According to DFT (PBE), Zn6Be4SeS3Te6 (Pm, No. 6) has an effective mass of electrons of 0.16 m0.